Computed values

Within r2SCAN, SnCu<sub>2</sub>Th<sub>2</sub> (Cmmm, no. 65) is found to have a formation energy per atom of -0.39 eV per atom. AuPt<sub>2</sub>Mn (P4/mmm, no. 123) was studied in r2SCAN, where its formation energy per atom equals -0.41 eV per atom. Within HSE06, PdSmKO<sub>3</sub> (C2/m, no. 12) is found to have a formation energy per atom of -2.06 eV per atom. Y<sub>8</sub>C<sub>3</sub>OS<sub>4</sub> (R-3m, no. 166) was studied in r2SCAN, where its formation energy per atom equals -1.85 eV per atom. MgBiO<sub>3</sub> (R3, no. 146) was studied in r2SCAN, where its formation energy per atom equals -1.78 eV per atom. Within r2SCAN, monazite-type CaSO<sub>4</sub> is found to have a formation energy per atom of -2.38 eV per atom. When CaSO4 (Cmcm) is measured, the formation enthalpy is -1434.5 kJ/mol (298 K, anhydrous). Within r²SCAN+rVV10, InPt<sub>2</sub>Te<sub>3</sub> (P-3m1, no. 164) is found to have a formation energy per atom of -0.49 eV per atom. Within r2SCAN, Ag<sub>3</sub>CsTe<sub>3</sub> (Pm-3n, no. 223) is found to have a formation energy per atom of -0.37 eV per atom.